Relaxed structures from a DFT study of one Cs atom on free-standing monolayer GaS with one S vacancy in the upper face

They can include metastable forms and reference structures, such as a clean host or a free molecule. Learned potentials proposed many of the starting structures, and made any amorphous part.

A slab (CsGa32S31, net moment 1 μB), relaxed in r2SCAN+rVV10:
64
Lattice="14.3082 0 0 -7.1541 12.3913 0 0 0 19" pbc="T T F"
S 7.141 12.35 6.035
S -5.326 9.244 6.125
S 5.303 9.244 6.125
S 3.561 0.001 6.225
S 10.722 0.001 6.222
S -1.784 3.104 6.232
S 1.759 3.102 6.235
S -0.012 6.21 6.243
S 7.142 6.164 6.24
S -1.791 9.301 6.234
S 1.767 9.301 6.233
S 7.141 0.017 6.306
S 5.344 3.083 6.272
S 8.939 3.083 6.272
S 3.55 6.174 6.252
S 10.735 6.175 6.25
Ga 7.143 10.278 7.114
Ga 1.703 0.989 7.246
Ga 12.578 0.991 7.245
Ga 5.316 1.02 7.348
Ga 8.967 1.021 7.347
Ga -0.012 4.144 7.326
Ga 3.541 4.11 7.328
Ga 7.142 4.108 7.331
Ga 10.742 4.111 7.326
Ga -1.797 7.24 7.312
Ga 1.774 7.24 7.312
Ga 5.349 7.227 7.277
Ga 8.935 7.226 7.277
Ga -3.605 10.319 7.271
Ga -0.011 10.322 7.327
Ga 3.581 10.32 7.27
Ga 7.151 10.475 9.549
Ga 1.31 0.999 9.673
Ga 12.963 1.013 9.673
Ga 5.369 7.228 9.717
Ga 8.917 7.226 9.716
Ga -3.639 10.359 9.712
Ga 3.619 10.361 9.711
Ga 5.253 1.03 9.791
Ga 9.03 1.031 9.79
Ga 3.534 4.115 9.766
Ga 7.141 4.093 9.77
Ga 10.749 4.118 9.764
Ga -0.012 4.194 9.772
Ga -1.808 7.273 9.752
Ga 1.787 7.273 9.752
Ga -0.01 10.349 9.761
S 5.426 9.327 10.74
S 8.866 9.321 10.743
S 3.314 0.03 10.755
S 7.143 0.024 10.819
S 10.97 0.032 10.754
S -1.764 3.095 10.816
S 1.737 3.089 10.814
S 3.57 6.215 10.812
S 7.142 6.184 10.808
S 10.716 6.214 10.813
S -0.011 6.268 10.841
S -1.837 9.35 10.818
S 1.817 9.351 10.817
S 5.328 3.094 10.856
S 8.955 3.095 10.855
Cs 7.142 11.71 12.965

A slab (CsGa32S31, net moment 1 μB), relaxed in r2SCAN+rVV10:
64
Lattice="14.3082 0 0 -7.1541 12.3913 0 0 0 19" pbc="T T F"
Cs 12.392 1.107 5.827
S -7.116 12.366 8.435
S 3.599 0.004 8.488
S 1.778 3.129 8.493
S 5.377 3.098 8.537
S -0.015 6.199 8.539
S 3.565 6.2 8.53
S 7.159 6.184 8.537
S -1.795 9.297 8.531
S 1.777 9.302 8.539
S 5.33 9.282 8.487
S 8.953 9.269 8.483
S 7.179 0.011 8.576
S 8.971 3.081 8.565
S 10.734 6.167 8.573
S 3.615 12.388 8.649
S -1.768 3.064 8.651
Ga 1.806 1.048 9.581
Ga 5.354 1.029 9.619
Ga 3.574 4.129 9.596
Ga 7.164 4.124 9.623
Ga -1.793 7.24 9.63
Ga 1.775 7.235 9.615
Ga 5.363 7.229 9.594
Ga 8.941 7.239 9.617
Ga -3.596 10.337 9.586
Ga -0.013 10.322 9.631
Ga 7.148 10.295 9.573
Ga 8.95 1.037 9.693
Ga 10.73 4.122 9.694
Ga 0.042 4.157 9.667
Ga 3.575 10.275 9.663
Ga 12.641 0.961 9.758
Ga 1.506 1.1 12.039
Ga 3.57 4.131 12.036
Ga 5.361 7.233 12.033
Ga -3.67 10.381 12.024
Ga 6.959 10.529 12.03
Ga 13.121 0.687 12.144
Ga 5.297 1.035 12.06
Ga 9.034 1.009 12.13
Ga -0.005 4.149 12.11
Ga 7.187 4.111 12.064
Ga 10.796 4.066 12.13
Ga 1.761 7.245 12.057
Ga -1.819 7.261 12.068
Ga 8.907 7.285 12.058
Ga -0.042 10.337 12.068
Ga 3.562 10.323 12.106
S 7.134 0.012 13.116
S 3.408 0.057 13.058
S -1.705 2.979 13.107
S 1.804 3.145 13.145
S 5.365 3.107 13.109
S -0.029 6.237 13.141
S 3.564 6.204 13.093
S 7.146 6.192 13.106
S 10.71 6.209 13.117
S -1.871 9.342 13.108
S 1.742 9.301 13.139
S 5.336 9.257 13.141
S 8.811 9.409 13.056
S 3.73 12.38 13.105
S 8.964 3.085 13.173

A slab (CsGa32S31, net moment 1 μB), relaxed in r2SCAN+rVV10:
64
Lattice="14.3082 0 0 -7.1541 12.3913 0 0 0 19" pbc="T T F"
Cs 5.242 11.378 5.835
S -7.084 12.359 8.437
S 1.803 3.13 8.476
S 5.395 3.091 8.539
S 0.005 6.194 8.536
S 3.587 6.197 8.537
S 7.174 6.177 8.546
S -5.347 9.263 8.496
S -1.777 9.287 8.529
S 1.801 9.297 8.548
S -3.526 12.38 8.472
S 7.194 -0.001 8.569
S -1.752 3.047 8.586
S 8.981 3.073 8.565
S 10.747 6.159 8.575
S 5.354 9.274 8.562
S 3.624 12.378 8.661
Ga 5.372 1.02 9.613
Ga 1.849 1.056 9.562
Ga 0.034 4.129 9.633
Ga 3.586 4.117 9.596
Ga 7.185 4.111 9.629
Ga -1.776 7.228 9.625
Ga 1.788 7.221 9.621
Ga 5.382 7.19 9.629
Ga 8.96 7.226 9.628
Ga -3.575 10.329 9.585
Ga -0.001 10.316 9.631
Ga 7.195 10.319 9.627
Ga 8.954 1.036 9.692
Ga 12.662 0.985 9.719
Ga 10.773 4.092 9.667
Ga 3.569 10.286 9.709
Ga 1.534 1.087 12.015
Ga 3.582 4.121 12.034
Ga -3.658 10.371 12.025
Ga 13.106 0.691 12.118
Ga 5.311 1.027 12.055
Ga 9.035 1.001 12.127
Ga 10.813 4.046 12.107
Ga 0.004 4.128 12.079
Ga 7.198 4.107 12.069
Ga -1.807 7.247 12.062
Ga 1.771 7.232 12.064
Ga 5.374 7.224 12.065
Ga 8.918 7.28 12.069
Ga -0.033 10.325 12.071
Ga 3.562 10.314 12.145
Ga 6.969 10.561 12.078
S 3.427 0.049 13.053
S 7.141 0.002 13.117
S -1.688 2.956 13.099
S 1.812 3.128 13.128
S 5.376 3.097 13.108
S -0.021 6.211 13.129
S 3.572 6.189 13.105
S 7.163 6.184 13.125
S 10.725 6.19 13.107
S -1.861 9.327 13.106
S 8.825 9.407 13.07
S 3.725 12.38 13.112
S 8.979 3.079 13.165
S 1.741 9.283 13.157
S 5.346 9.253 13.162

A slab (CsGa32S31, net moment 1 μB), relaxed in r2SCAN+rVV10:
64
Lattice="14.3082 0 0 -7.1541 12.3913 0 0 0 19" pbc="T T F"
Cs 5.224 11.288 5.816
S -1.787 3.12 8.529
S -5.342 9.281 8.521
S 7.104 12.36 8.466
S 7.128 0.01 8.601
S 10.694 0.002 8.583
S 1.764 3.065 8.611
S 5.34 3.084 8.591
S 8.928 3.098 8.573
S -3.571 6.198 8.568
S 0.012 6.202 8.567
S 3.571 6.168 8.599
S 7.146 6.184 8.572
S -1.777 9.301 8.565
S 1.801 9.301 8.566
S 5.344 9.261 8.574
S -3.617 12.388 8.609
Ga 10.737 4.127 9.637
Ga -1.776 7.237 9.644
Ga 8.943 7.235 9.634
Ga 7.182 10.313 9.641
Ga 1.706 0.984 9.707
Ga 5.321 1.026 9.69
Ga 8.907 1.05 9.676
Ga 12.529 1.059 9.651
Ga -0.011 4.14 9.67
Ga 3.548 4.097 9.691
Ga 7.131 4.118 9.658
Ga 1.789 7.231 9.659
Ga 5.361 7.192 9.672
Ga -3.576 10.313 9.666
Ga 0.002 10.325 9.659
Ga 3.569 10.322 9.679
Ga 1.237 0.721 12.117
Ga 5.271 1.012 12.13
Ga 9.006 1.041 12.114
Ga 12.834 1.096 12.101
Ga 0.009 4.148 12.117
Ga 3.511 4.065 12.13
Ga 7.124 4.115 12.098
Ga 10.741 4.129 12.075
Ga -1.762 7.246 12.084
Ga 8.946 7.24 12.072
Ga 1.818 7.261 12.099
Ga 5.401 7.282 12.11
Ga -3.561 10.328 12.113
Ga 0.041 10.338 12.099
Ga 3.666 10.379 12.109
Ga 7.357 10.556 12.091
S 7.165 0.014 13.145
S 10.901 0.066 13.104
S 1.71 2.98 13.123
S -3.564 6.206 13.126
S 3.594 6.203 13.145
S 7.165 6.193 13.149
S 5.503 9.407 13.104
S -3.728 12.386 13.119
S 5.34 3.085 13.184
S 8.944 3.112 13.153
S -1.794 3.151 13.18
S 0.029 6.233 13.162
S -5.326 9.266 13.176
S -1.747 9.306 13.161
S 1.859 9.337 13.158

A slab (CsGa32S31, net moment 1 μB), relaxed in r2SCAN+rVV10:
64
Lattice="14.3082 0 0 -7.1541 12.3913 0 0 0 19" pbc="T T F"
Ga 12.354 1.125 5.2
S -7.063 12.338 6.331
S 1.788 3.114 6.6
S 8.946 3.095 6.631
S -3.552 6.177 6.63
S 0.006 6.191 6.613
S -5.319 9.251 6.583
S 1.795 9.289 6.612
S 5.351 9.285 6.6
S -3.517 12.372 6.583
S 0.028 12.377 6.63
S 5.373 3.09 6.653
S 3.584 6.191 6.694
S 7.164 6.192 6.653
S -1.747 9.269 6.656
S 10.914 0.086 7.161
S 12.536 2.895 7.161
Ga 1.727 0.974 7.522
Ga 7.174 10.408 7.522
Ga 5.379 1.009 7.7
Ga 8.918 1.052 7.738
Ga 3.567 4.1 7.719
Ga 7.16 4.127 7.714
Ga 10.702 4.141 7.739
Ga 0.05 4.16 7.738
Ga -1.768 7.2 7.719
Ga 1.772 7.237 7.718
Ga 8.97 7.228 7.7
Ga 5.387 7.251 7.719
Ga -3.559 10.315 7.67
Ga 0.034 10.321 7.719
Ga 3.577 10.266 7.737
Ga 12.649 0.959 9.385
Ga 1.573 0.787 9.985
Ga 7.259 10.634 9.985
Ga 5.319 1.016 10.142
Ga 8.934 7.276 10.142
Ga -3.56 10.316 10.109
Ga 8.871 1.045 10.155
Ga 3.517 4.062 10.157
Ga 0.025 4.15 10.157
Ga 7.105 4.158 10.16
Ga 10.684 4.185 10.155
Ga -1.771 7.205 10.17
Ga 1.77 7.238 10.171
Ga 5.394 7.314 10.157
Ga 0.028 10.321 10.169
Ga 3.573 10.293 10.156
S 10.782 0.052 10.995
S 12.499 3.027 10.995
S 1.711 2.907 11.148
S 5.491 9.455 11.148
S 5.335 3.085 11.232
S 3.582 6.192 11.188
S 7.149 6.228 11.232
S -1.778 9.286 11.211
S -5.397 9.373 11.155
S -3.663 12.378 11.155
S 8.898 3.123 11.264
S -3.594 6.239 11.264
S 0.009 6.189 11.288
S 1.799 9.288 11.287
S -0.046 12.384 11.263
Cs 10.935 1.941 13.8

A slab (CsGa32S31, net moment 1 μB), relaxed in r2SCAN+rVV10:
64
Lattice="14.3082 0 0 -7.1541 12.3913 0 0 0 19" pbc="T T F"
Ga 12.414 1.093 5.873
S -7.002 12.303 7.224
S -1.818 3.281 7.399
S 3.403 12.324 7.399
S 7.123 0.008 7.618
S 1.768 3.116 7.589
S 5.352 3.105 7.586
S 8.92 3.111 7.612
S 0.013 6.214 7.598
S 3.576 6.196 7.588
S 7.141 6.203 7.586
S 10.708 6.217 7.618
S -5.318 9.25 7.556
S -1.767 9.28 7.562
S 1.779 9.272 7.599
S 5.339 9.301 7.589
S -3.516 12.371 7.556
Ga 1.752 0.967 8.442
Ga 7.192 10.389 8.442
Ga 8.959 1.012 8.631
Ga -0.079 4.133 8.618
Ga 10.756 4.126 8.631
Ga -3.543 10.305 8.632
Ga 3.535 10.392 8.617
Ga 5.36 1.049 8.672
Ga 3.568 4.134 8.661
Ga 7.131 4.143 8.668
Ga -1.785 7.231 8.662
Ga 1.79 7.227 8.672
Ga 5.358 7.234 8.661
Ga 8.925 7.224 8.672
Ga -0.001 10.321 8.662
Cs 12.585 0.994 9.744
Ga 1.746 0.864 10.947
Ga 7.278 10.447 10.947
Ga 8.958 1.033 11.11
Ga 5.344 1.05 11.098
Ga -0.068 4.1 11.096
Ga 3.552 4.109 11.098
Ga 7.121 4.149 11.108
Ga 10.738 4.116 11.11
Ga -1.78 7.221 11.101
Ga 1.794 7.224 11.093
Ga 8.916 7.237 11.098
Ga 5.371 7.26 11.098
Ga -3.531 10.298 11.072
Ga 0.01 10.321 11.1
Ga 3.569 10.399 11.096
S 1.725 2.949 12.056
S -5.373 9.346 12.125
S 5.462 9.422 12.056
S -3.627 12.37 12.125
S 7.127 0.007 12.155
S 5.336 3.101 12.193
S 8.914 3.114 12.159
S 0.018 6.179 12.155
S 3.579 6.194 12.174
S 7.136 6.219 12.193
S 10.71 6.215 12.155
S -1.771 9.283 12.188
S 1.812 9.285 12.155
S -1.813 3.204 12.314
S 3.472 12.358 12.314
Ga 12.91 0.807 13.127

A slab (CsGa32S31, net moment 1 μB), relaxed in r2SCAN+rVV10:
64
Lattice="14.3082 0 0 -7.1541 12.3913 0 0 0 19" pbc="T T F"
Cs -1.798 5.425 5.751
Ga 12.237 0.857 7.235
S -7.006 12.332 8.126
S 1.822 3.115 8.416
S -1.785 3.231 8.364
S 5.397 3.1 8.536
S 8.942 3.058 8.541
S 7.162 6.211 8.531
S 0.056 6.26 8.533
S -5.331 9.285 8.483
S -1.724 9.298 8.534
S 5.326 9.339 8.547
S -3.485 12.383 8.485
S -3.589 6.237 8.57
S 3.6 6.218 8.558
S 1.854 9.376 8.568
S 0.11 12.389 8.582
S 11.087 0.209 9.446
Ga 1.726 0.983 9.399
Ga 7.174 10.466 9.442
Ga 0.009 4.096 9.495
Ga 5.416 1.022 9.603
Ga 3.574 4.114 9.58
Ga 7.171 4.146 9.621
Ga 10.762 4.098 9.555
Ga -1.76 7.25 9.63
Ga 1.84 7.294 9.632
Ga 5.392 7.272 9.622
Ga 8.915 7.286 9.626
Ga -3.553 10.327 9.574
Ga 0.046 10.335 9.667
Ga 8.948 1.077 9.785
Ga 3.616 10.306 9.799
Ga 12.497 0.588 11.849
Ga 1.642 0.772 11.875
Ga -0.024 3.998 11.915
Ga 7.165 10.776 11.878
Ga 5.344 1.008 12.04
Ga 3.529 4.058 12.017
Ga 10.699 4.065 11.988
Ga -3.577 10.291 12.014
Ga 7.146 4.151 12.066
Ga -1.787 7.175 12.057
Ga 1.756 7.18 12.072
Ga 5.397 7.311 12.063
Ga 8.909 7.292 12.059
Ga -0.007 10.288 12.12
Ga 8.853 1.031 12.202
Ga 3.508 10.227 12.216
S 12.496 2.831 12.801
S 1.711 2.897 12.97
S 8.869 9.406 13.028
S -3.631 12.367 13.038
S 5.341 3.086 13.096
S -0.024 6.045 13.062
S 3.581 6.165 13.071
S 7.145 6.222 13.133
S 10.714 6.154 13.066
S -1.814 9.235 13.126
S 5.49 9.422 13.08
S 8.922 3.139 13.182
S 1.713 9.184 13.249
S -0.092 12.348 13.214
S 3.486 12.327 13.2

A slab (CsGa32S31, net moment 1 μB), relaxed in r2SCAN+rVV10:
64
Lattice="14.3082 0 0 -7.1541 12.3913 0 0 0 19" pbc="T T F"
S -7.051 12.332 6.572
S -1.851 3.258 6.783
S 3.407 12.364 6.783
S -5.325 9.247 6.892
S -1.778 9.286 6.932
S -3.517 12.378 6.892
S 7.089 0.02 6.971
S 1.734 3.128 6.989
S 5.309 3.131 6.973
S 8.878 3.134 6.989
S -0.003 6.233 6.986
S 3.548 6.212 7.007
S 7.097 6.227 6.973
S 10.681 6.242 6.971
S 1.754 9.277 6.986
S 5.311 9.324 6.989
Ga 1.717 0.936 7.732
Ga 7.201 10.436 7.732
Ga 8.953 1.004 7.947
Ga 10.76 4.135 7.947
Ga 5.336 1.06 8.022
Ga -0.162 4.133 7.95
Ga 7.1 4.161 8.041
Ga -1.814 7.237 8.024
Ga 8.903 7.239 8.022
Ga -3.563 10.317 7.968
Ga -0.021 10.343 8.024
Ga 3.494 10.464 7.95
Ga 3.521 4.139 8.054
Ga 1.757 7.245 8.069
Ga 5.329 7.272 8.055
Cs 12.584 0.995 9.044
Ga 1.79 0.869 10.228
Ga 7.296 10.404 10.227
Ga 5.335 1.073 10.448
Ga 8.863 1.094 10.419
Ga -0.072 4.116 10.433
Ga 10.637 4.168 10.419
Ga 8.892 7.234 10.448
Ga -3.533 10.3 10.411
Ga 3.553 10.395 10.434
Ga 3.523 4.122 10.497
Ga 7.06 4.184 10.48
Ga -1.807 7.225 10.464
Ga 1.765 7.241 10.491
Ga 5.346 7.278 10.497
Ga -0.007 10.343 10.465
S 1.663 2.906 11.441
S 5.468 9.497 11.441
S 7.094 0.03 11.531
S 8.857 3.146 11.523
S -0.014 6.174 11.544
S 10.674 6.233 11.531
S -5.371 9.332 11.475
S 1.799 9.315 11.544
S -3.613 12.375 11.475
S 5.299 3.109 11.584
S 3.547 6.212 11.586
S 7.111 6.247 11.585
S -1.784 9.29 11.55
S 10.501 0.005 11.707
S 12.399 3.293 11.707
Ga 12.421 1.089 12.403
Ga -6.853 12.219 12.428

A slab (CsGa32S31, net moment 1 μB), relaxed in r2SCAN+rVV10:
64
Lattice="14.3082 0 0 -7.1541 12.3913 0 0 0 19" pbc="T T F"
S -7.111 12.366 6.022
S 1.792 3.146 6.168
S -0.007 6.205 6.241
S 3.573 6.197 6.247
S -5.34 9.255 6.161
S -1.783 9.29 6.225
S 1.777 9.295 6.241
S 5.325 9.265 6.167
S -3.532 12.388 6.162
S 7.182 0.008 6.282
S -1.766 3.08 6.259
S 5.385 3.099 6.255
S 8.97 3.082 6.278
S 7.163 6.178 6.255
S 10.738 6.167 6.282
S 3.604 12.38 6.259
Ga 1.786 1.034 7.158
Ga -3.587 10.332 7.246
Ga 7.151 10.326 7.158
Ga 5.361 1.025 7.307
Ga 12.631 0.968 7.27
Ga 0.016 4.135 7.313
Ga 3.572 4.123 7.295
Ga 7.178 4.116 7.334
Ga -1.786 7.236 7.32
Ga 1.779 7.234 7.313
Ga 5.369 7.236 7.295
Ga 8.947 7.236 7.307
Ga -0.006 10.32 7.32
Ga 3.581 10.31 7.312
Ga 8.989 1.019 7.357
Ga 10.766 4.097 7.357
Ga 1.498 1.11 9.595
Ga 6.943 10.537 9.595
Ga 13.073 0.714 9.668
Ga 5.319 1.044 9.749
Ga 3.58 4.131 9.734
Ga 5.366 7.225 9.733
Ga 8.91 7.262 9.748
Ga -3.655 10.371 9.682
Ga 9.04 1.009 9.797
Ga -0.01 4.146 9.759
Ga 7.191 4.108 9.772
Ga 10.8 4.059 9.797
Ga 1.766 7.241 9.753
Ga -1.814 7.256 9.758
Ga -0.037 10.335 9.758
Ga 3.56 10.327 9.758
S 3.382 0.06 10.712
S 8.794 9.43 10.712
S 7.142 0.011 10.818
S -1.694 2.952 10.777
S 1.792 3.111 10.807
S 5.365 3.101 10.828
S -0.027 6.221 10.836
S 3.568 6.201 10.811
S 7.151 6.194 10.827
S 10.716 6.201 10.818
S -1.875 9.343 10.809
S 1.754 9.305 10.835
S 5.356 9.282 10.806
S 3.753 12.383 10.776
S 8.977 3.078 10.869
Cs -6.611 12.081 12.978

A slab (CsGa32S31, net moment 1 μB), relaxed in r2SCAN+rVV10:
64
Lattice="14.3082 0 0 -7.1541 12.3913 0 0 0 19" pbc="T T F"
Ga 1.8 11.424 5.801
S -6.972 12.357 7.374
S -1.769 3.312 7.545
S 3.427 12.354 7.545
S 3.697 0.026 7.693
S 1.817 3.165 7.731
S 5.408 3.158 7.733
S 3.632 6.245 7.737
S 0.065 6.276 7.73
S 7.197 6.252 7.746
S -5.256 9.29 7.706
S -1.705 9.339 7.722
S 7.177 0.047 7.838
S 8.98 3.149 7.785
S -3.55 6.282 7.76
S 1.821 9.329 7.808
S 5.386 9.359 7.76
Ga 1.772 0.995 8.552
Ga 7.271 10.478 8.571
Ga -0.069 4.17 8.729
Ga 5.357 1.125 8.834
Ga 9.021 1.079 8.836
Ga 3.603 4.172 8.803
Ga 7.192 4.191 8.827
Ga 10.868 4.181 8.758
Ga 1.836 7.219 8.831
Ga -1.735 7.273 8.809
Ga 5.415 7.286 8.819
Ga 8.987 7.277 8.832
Ga -3.498 10.359 8.783
Ga 3.605 10.436 8.82
Ga 0.013 10.345 8.893
Cs 12.613 1.037 9.811
Ga 1.796 0.927 11.066
Ga 7.334 10.503 11.081
Ga -0.005 4.156 11.206
Ga 3.603 4.156 11.241
Ga 10.801 4.175 11.236
Ga -3.482 10.353 11.227
Ga 5.396 1.102 11.265
Ga 9.038 1.087 11.308
Ga 7.179 4.2 11.265
Ga -1.727 7.271 11.254
Ga 1.848 7.276 11.258
Ga 5.429 7.31 11.254
Ga 8.977 7.289 11.257
Ga 0.056 10.367 11.319
Ga 3.638 10.461 11.291
S 1.78 3.005 12.194
S 5.526 9.469 12.215
S 3.576 0.036 12.271
S 7.185 0.068 12.324
S 5.389 3.154 12.345
S 8.981 3.176 12.316
S 0.073 6.229 12.303
S 3.633 6.242 12.322
S -3.537 6.264 12.314
S 7.193 6.269 12.349
S 1.874 9.334 12.327
S -5.321 9.401 12.278
S -1.743 3.243 12.429
S -1.733 9.328 12.363
S 10.71 0.026 12.493
Ga 13.048 0.871 13.199

A slab (CsGa32S31, net moment 1 μB), relaxed in r2SCAN+rVV10:
64
Lattice="14.3082 0 0 -7.1541 12.3913 0 0 0 19" pbc="T T F"
Cs 12.794 2.063 6.004
Ga 1.724 11.38 6.368
S -7.029 12.343 7.944
S 3.44 12.366 7.991
S 5.423 9.306 8.126
S 3.643 0.019 8.199
S -5.245 9.247 8.203
S 7.159 0.036 8.293
S 5.39 3.139 8.252
S 1.733 3.154 8.289
S 9.034 3.186 8.284
S -3.471 6.142 8.335
S -0.012 6.134 8.318
S 3.605 6.213 8.273
S 7.215 6.221 8.267
S -1.716 9.28 8.268
S 1.8 9.281 8.25
Ga 7.241 10.44 9.118
Ga 1.711 0.97 9.178
S 12.53 2.754 9.222
Ga 3.673 10.396 9.186
Ga 5.318 1.086 9.343
Ga 9.023 1.088 9.28
Ga 3.575 4.135 9.34
Ga 7.187 4.164 9.347
Ga 1.796 7.187 9.347
Ga 9.026 7.241 9.343
Ga 5.418 7.296 9.295
Ga -3.521 10.354 9.302
Ga -1.736 7.241 9.418
Ga 0.022 10.333 9.37
Ga 0.051 4.15 9.584
Ga 10.743 4.167 9.579
Ga 12.968 1.41 11.536
Ga 1.425 0.877 11.605
Ga 3.75 10.499 11.606
Ga 7.366 10.613 11.591
Ga 9.048 1.161 11.713
Ga 5.447 7.365 11.73
Ga -3.505 10.408 11.746
Ga 5.337 1.083 11.784
Ga 3.552 4.115 11.784
Ga 7.177 4.183 11.793
Ga 9.002 7.322 11.782
Ga 1.862 7.357 11.792
Ga 0.092 10.415 11.791
Ga -1.719 7.32 11.873
Ga 0.108 4.32 11.992
Ga 10.723 4.292 11.985
S 11.038 0.241 12.481
S 5.541 9.519 12.679
S 3.488 0.07 12.758
S 7.238 0.103 12.782
S 1.793 2.992 12.836
S 5.377 3.151 12.846
S 3.647 6.267 12.78
S 7.191 6.281 12.818
S -5.322 9.411 12.785
S 1.977 9.473 12.76
S 8.93 3.147 12.929
S -1.705 9.417 12.865
S -1.732 3.29 12.957
S -3.544 6.379 12.986
S 0.115 6.408 12.996

A slab (CsGa32S31, net moment 1 μB), relaxed in r2SCAN+rVV10:
64
Lattice="14.3082 0 0 -7.1541 12.3913 0 0 0 19" pbc="T T F"
Cs 12.294 1.844 5.436
S -7.067 12.277 7.234
S 5.326 9.237 7.597
S 3.446 12.348 7.596
S 5.326 3.077 7.744
S 1.699 9.191 7.651
S 8.984 9.207 7.708
S -3.556 12.367 7.712
S -0.087 12.374 7.695
S 1.662 3.112 7.752
S 8.944 3.136 7.754
S -0.093 6.077 7.803
S 10.745 6.101 7.816
S 3.522 6.156 7.767
S 7.137 6.173 7.751
S -1.809 9.218 7.766
Ga 1.634 0.899 8.532
Ga 7.126 10.424 8.462
Ga 3.514 10.345 8.588
Ga 8.93 0.983 8.691
S 12.431 2.727 8.703
Ga 5.336 1.007 8.83
Ga 3.51 4.073 8.802
Ga 7.112 4.111 8.825
Ga 1.712 7.193 8.814
Ga 5.332 7.236 8.77
Ga 8.937 7.19 8.827
Ga -3.583 10.309 8.796
Ga -0.01 10.308 8.765
Ga -1.814 7.182 8.9
Ga -0.011 4.112 9.051
Ga 10.61 4.132 9.051
Ga 0.797 0.83 10.796
Ga 12.674 1.482 10.862
Ga 3.635 10.402 11.002
Ga 7.24 10.465 10.972
Ga 8.93 1.119 11.121
Ga 3.503 4.034 11.238
Ga 5.353 7.278 11.205
Ga -3.547 10.347 11.232
Ga 0.043 10.361 11.207
Ga 5.37 1.045 11.27
Ga 7.103 4.144 11.276
Ga -1.789 7.248 11.35
Ga 1.779 7.291 11.26
Ga 8.914 7.27 11.268
Ga 0.003 4.269 11.463
Ga 10.588 4.276 11.457
S 10.961 0.198 11.848
S 5.446 9.464 12.123
S 1.681 2.828 12.192
S -5.427 9.402 12.236
S 1.899 9.406 12.244
S 7.223 0.025 12.286
S 5.311 3.107 12.349
S 3.555 6.179 12.265
S 7.109 6.24 12.317
S -1.747 9.339 12.321
S -3.559 12.371 12.287
S 8.84 3.09 12.407
S -1.859 3.244 12.397
S -3.636 6.348 12.482
S 0.038 6.33 12.493
Ga 1.484 0.439 13.564
